Simulation summary

Ga2Mn (P4/mmm) by r²SCAN+rVV10 -> volume 16.1 Å³/atom
Ca5N5Nb (Pbcm) by r²SCAN, harmonic -> lowest optical phonon frequency ω_opt(Γ) in r2SCAN (< 0 if imaginary) 44 cm⁻¹, highest Γ-point phonon frequency without LO-TO splitting (r2SCAN) 806 cm⁻¹, minimum r2SCAN phonon frequency at cell-doubling zone-boundary points (negative if imaginary) 27 cm⁻¹, most negative vibrational frequency with the r2SCAN meta-GGA (0 if all frequencies are real) 0 cm⁻¹, r²SCAN maximum phonon frequency ω_max 808 cm⁻¹, mean vibrational frequency from the r²SCAN functional 314 cm⁻¹